crystal & case & method & remark & result \\
\hline
hydroxylated (101) face of α-cristobalite SiO$_2$ with 4.9 OH nm⁻² present as single silanols & band of the bend of OH bonded to Si (mixed with the Si-O stretch of OH bonded to Si; one mode per cell) at the reacting site before the step O-MoCl4* + N2H4 → O-MoCl3(NHNH2)* + HCl (earlier: MoCl5 binds at O-H and loses Cl as HCl), 1.6 nm² surface cell & PBEsol & not checked against measurements & integrated IR absorption intensity per cell, polarised along the surface normal 3.2 km/mol \\
m-HfO$_2$ & H$_{\mathrm{i}}$-Ti$_{\mathrm{Hf}}$, net magnetization 1 μB (q = 0), 0 μB (q = -1), metastable geometry for q = 0 & HISS + one-dimensional multiphonon theory with HSE06 coupling & one charge is never the lowest (negative U); a lower electronic state was found; one vibration describes it poorly; the host also self-traps holes; other routes probably dominate; such values missed their lab check badly, and real capture can be far faster & direct NMP hole capture cross section, 300 K, charge state -1 4.7e-19 cm² \\
MoO$_2$Cl$_2$(ads) → MoO$_2$Cl(ads) + Cl(ads) on Mo(321) at a CO precoverage of 7.2 nm⁻² & supercell area of 1.11 nm² & rev-vdW-DF2 & the barrier may be too high, as the path starts above the reactants' lowest state; the surface itself rearranges; the layer rearranges into a higher form than its reference, and a lower one may exist & d(Mo–Cl) at the transition state for the bond being cleaved 3.06 Å; ν$_{imag}$ of the transition state (magnitude, slab frozen) 50 1/cm; q$_{ads}$(TS), net Bader charge -2.02 e; ZPE difference between transition state and initial state -0.02 eV \\
Si(100)-(2×1) with every dimer capped by one OH and one H, the OH groups aligned on one side of the row & Si atom (in a molecule with no bond to the surface; bonded to N and 3 C; one of 2 alike) of intact adsorbed SiMe3(NHSiMe3), at a coverage of 0.85/nm² & HSE06 ΔSCF on r2SCAN+rVV10 geometries & not checked against measurements; the surface is metastable, as it has a lower form & Si 2p3/2 BE shift relative to Si bonded to N and 3 C in gaseous SiMe3(NHSiMe3) -0.81 eV \\